Simulation summary

formula, space group, functional, mean nearest-neighbour (NN) separation for polonium [angstrom], mean nearest-neighbour (NN) separation for tellurium [angstrom]
PoTeCl2, C2/m, r2SCAN+D3(BJ), 2.498, 2.938